r²SCAN gives InLiSiO₄ olivine a bulk modulus of 112 GPa. r²SCAN predicts that a (101̄4) slab of VLiO₂ [P6₃/mmc, No. 194] has a surface energy σ of 2.10 J/m2. r²SCAN gives TlSr2MoReTcO12 [C2/c] an area-weighted mean surface energy from the Wulff construction of 0.23 J/m2, a Wulff area ratio A_{hkl}/A_total for the dominant form of 64 %, an equilibrium morphology flatness of 3.81 and a nanoparticle formation energy (size 5 nm) of -2.180 eV per atom. r²SCAN predicts that PrCo4B [P6/mmm] has a theoretical density of 8.26 g/cc. r²SCAN+U+rVV10 predicts that LaCuO2 [P21/m] has a rigidity modulus of 20 GPa and a Young's modulus (Y) of 57 GPa. GGA-PBEsol gives V20PTe15 [Pm] an E_form of -0.34 eV per atom. r²SCAN predicts that Pd₅Ni₄ [Immm, No. 71] has a calculated electronic band gap of 0.00 eV. TASK predicts that WMgLaBaO₅N [P1, No. 1] has a calculated electronic band gap of 3.52 eV. r²SCAN gives NaLaHf2S6 [C2/m] an area-weighted mean surface energy from the Wulff construction of 0.30 J/m2, a Wulff area ratio A_{hkl}/A_total for the dominant form of 44 %, an equilibrium morphology flatness of 2.51, an elongation of the Wulff shape of 1.18, a sphericity of the equilibrium crystal shape of 0.76 and a nanoparticle formation energy (size 5 nm) of -1.828 eV per atom. r²SCAN gives Ti₅Ga₂O₃ [P3m1, No. 156] a V/N of 13.1 A^3/atom. r²SCAN gives Ga₄AuNa₃Si₈O₂₄ [P2, No. 3] a magnetization M of 0.00 μB per atom. r²SCAN predicts that Cu₄LiSb [F4̄3m, No. 216] has a bulk modulus of 105 GPa. r²SCAN+rVV10 predicts that Bi₃La₂Ba₂ [I2₁3, No. 199] has a magnetization M of 0.14 μB per atom. r²SCAN predicts that the (110) surface of LiHf3N4 [Pm-3m] has a surface energy σ of 1.82 J/m2. r²SCAN predicts that Mn4Co4Ni4GeSi3 [Cmmm] has a magnetization M of 1.33 μB per atom. r²SCAN predicts that GaIr₂ [P2/m, No. 10] has a theoretical density of 17.89 g/cc, an energy relative to competing phases of 32 meV/atom, a cohesive energy Ec of 5.96 eV per atom and a DOS at EF of 0.44 per eV per atom.